DFT results

tetragonal Eu1 Ni4 Sb2 in P4_2/mnm, No. 136 by PBEsol -> VRH Poisson's ratio 0.328, polycrystalline P-wave velocity 4.496 km s⁻¹, polycrystalline shear wave velocity 2.275 km s⁻¹, θD from elastic constants 300.4 K
trigonal Hf1 Mo2 N4 V1 in P3m1, No. 156, +0.5% isotropic strain within the (0001) plane by r²SCAN -> strain perpendicular to the (0001) plane -0.289 %
hexagonal Ba1 Br1 H1 O1 in P6_3mc, No. 186, lattice parameters set to SrHOBr values by r²SCAN (remark: doubtful: two programs disagree under PBEsol) -> reciprocal of the direction-averaged inverse hole effective mass 2.870 m_e
cubic Pt1 Rh1 V4 in F-43m, No. 216, +3.6% isotropic strain within the (001) plane by LDA (VWN) -> calculated electronic band gap 0.0 eV